RbCuTe₂ [No. 129], (203) facet by r2SCAN+rVV10 -> E_surf 0.38 J/m²
Sr₃Pt₂Ga [No. 63], (021) facet by r2SCAN -> E_surf 0.60 J/m²
Ba₃Sn₂ [No. 127], (210) facet by r2SCAN+rVV10 -> E_surf 0.59 J/m²
RaNb₂O₆ [No. 14], (102̄) facet by r2SCAN -> E_surf 0.86 J/m²
Ba₈Sr₇CaTi₁₆O₄₈ [No. 107], (001) facet by r2SCAN (remark: may be polar) -> E_surf 1.07 J/m²
Zr₂Ni₃Si [No. 194], (112̄3) facet, no spin by r2SCAN -> E_surf 2.17 J/m²
V₅C₂ [No. 15], (310) facet by r2SCAN -> E_surf 2.93 J/m²
Sc3Ir2Ge3 [Cmcm], (170) surface by r2SCAN -> E_surf 1.37 J/m²